Computed values

| formula | space group | case | theory | remark | result |
|---|---|---|---|---|---|
| Ba₆CdAu | I4/mmm | - | DFT (r2SCAN) | - | volume 49.5 Å³/atom |
| ilmenite-type magnesium metagermanate | R3̄ | -1% uniaxial deformation along [11̄00] | mBJ | doubtful | hole mass (harmonic mean over directions) 1.954 m_e |
| Ge5Si5C2 | Cm | +0.8% uniaxial strain along [010] | DFT (r2SCAN) | - | longest distance from Si to its first shell of neighbours 2.478 Å; mean transverse strain -0.160 % |
| Ba₂LiAg₃Sn₄ | P4̄m2 | - | PET-OMat-S (machine-learned potential) | - | shear modulus (Hill average) 17.06 GPa; Young's modulus (Hill average) 45.22 GPa; elastic constant C11 67.10 GPa; elastic constant C12 26.06 GPa; elastic constant C13 35.47 GPa; elastic constant C33 61.21 GPa |
| Ta₅Mn₄Ni | P4/mmm | (001) in-plane biaxial strain of +3% | PBEsol+DMFT | - | largest lasting moment of a d shell in the paramagnet 0.198 μB; largest instantaneous moment of a d shell 1.784 μB; mass enhancement of the quasiparticles 1.248 |
| Ca₃SnF₂ | Cmcm | at p = 0.5 GPa | DFT (PBEsol) | doubtful | hole mass (harmonic mean over directions) 0.980 m_e |
| MnCo4Ga3 | Pmmm | - | MS-B86bl | doubtful | calculated band gap 0.00 eV |
| Pb₃Mg₃SSe₅ | P3m1 | - | hybrid DFT (HSE06) | - | volume 24.3 Å³/atom |
| Ni₃Cu₇ | C2/m | (010) in-plane biaxial strain of +1% | BEEF-vdW | - | density of states within about 0.2 eV of the Fermi level 0.569 states/eV per atom |
| PtO2 | Pa-3 | -2.4% biaxial strain in the (111) plane | hybrid DFT (HSE06) | - | calculated smallest direct gap 1.544 eV |
| ZnMoF₆ | P4/mmm | P4/mmm ordering, 67% unlike pairs | DFT (PBEsol) | - | density of states within about 0.4 eV of the Fermi level 0.344 states/eV per atom; spin polarisation near the Fermi level 95.41 %; largest spin moment on one atom 1.666 μB; energy relative to the Fm-3m order 29.88 meV/atom |
| C₂₈H₂₄N₂O₄S₄ | P1̄ | - | PET-MAD-S 1.6+D3(BJ) (machine-learned potential) | - | lowest optical phonon at the zone centre (negative if imaginary) 34.59 cm⁻¹ |
| FeZn₂ | I4/mmm | ferromagnetic alignment | DFT (r2SCAN) | - | volume 13.0 Å³/atom |
| Na2TlAsO4 | I-42m | - | SevenNet-l3i5 (machine-learned potential) | - | bulk modulus 42 GPa |
| Pb2MnMoO6 | I4/m | - | MS0 | doubtful | net magnetic moment 0.32 μB/atom |
| FePtPd₃Ir₃ | Pmm2 | ↑↑↓ | DFT (r2SCAN) | doubtful | energy relative to the parallel start -8.088 meV per Fe atom |
| Co5Fe3 | Cmmm | - | MACE-MPA-0 (machine-learned potential) | - | volume 11.5 Å³/atom |
| BaAg₂ZnSn | Imm2 | - | r2SCAN+SOC | - | formation energy -0.32 eV/atom |
| YAlCO | P6₃mc | - | revTPSS | - | formation energy -1.74 eV/atom |
| Zr₂MoSi₂ | P4/mbm | - | DFT (r2SCAN) | - | reflectance at 589 nm 52.62 %; refractive index at 589 nm 3.700; extinction coefficient at 589 nm 3.025; refractive index at 193 nm 2.336; extinction coefficient at 193 nm 2.169 |
| Hf₄PtPd | P4/mmm | - | DFT (PBEsol) | - | density of states within about 0.2 eV of the Fermi level 0.527 states/eV per atom |
| Ir₅Cu | P4/mmm | - | hybrid DFT (HSE06) | doubtful: it includes the strain energy of another functional's geometry | formation energy 0.08 eV/atom |
| Co₁₀CuRu | Cm | - | PET-OMat-S (machine-learned potential) | - | bulk modulus 166 GPa |
| Li₈Sn | I4/mmm | - | PET-OMat-S (machine-learned potential) | - | elastic constant C44 10.96 GPa; Poisson's ratio (Hill average) 0.319; longitudinal speed of sound in a polycrystal 4.184 km/s; transverse speed of sound in a polycrystal 2.157 km/s; elastic Debye temperature 269.7 K |
| Zr₂ScRu₃ | Immm | - | MACE-MPA-0 (machine-learned potential) | without LO-TO splitting | highest zone-center phonon frequency 239 cm-1 |
| CsAlAsH | P3m1 | - | TM | - | calculated band gap 2.09 eV |
| NbCoCu₄ | F4̄3m | - | MS1 | doubtful: it includes the strain energy of another functional's geometry | formation energy 0.09 eV/atom |
| TaCr2MnO8 | Cm | - | hybrid DFT (HSE06) | - | net magnetic moment 0.67 μB/atom |
| Au₆Si | R3̄m | - | r2SCAN+rVV10 | - | density of states within about 0.2 eV of the Fermi level 0.269 states/eV per atom |
| Mg₂HgZnTe₄ | Pm | - | hybrid DFT (HSE06) | - | formation energy -0.73 eV/atom |
| Au2CuBi | Fm-3m | - | DFT (PBEsol) | - | volume 18.9 Å³/atom |
| FePtPdNi | Pmm2 | - | DFT (PBEsol) | - | formation energy -0.13 eV/atom |